According to transition-state theory on r2SCAN+rVV10 (no better than guessing on published processes), the initial uptake of HfI4 after the inhibitor butanal (100 Pa; a full layer wherever it stays) on clean ruthenium (0001) versus OH-terminated amorphous HfO2 (6.7 OH/nm²) (p_precursor = 10 Pa) (remark: this method missed its lab check on sticking probabilities; first steps on ideal surfaces, not a film's selectivity; one patch of a glass that a learned potential made; the limits are for a further step that takes 1 s or no time; this approach missed its lab check on selectivity; uptake on HfO2 is rough; uptake on Ru(0001) is rough) has a lower estimate of log10 of the relative uptake rate, Ru(0001) vs. HfO2, at T = 350 °C of -4.4 and an orders of magnitude by which uptake on Ru(0001) is faster than on HfO2 at 350 °C, upper limit of -3.2.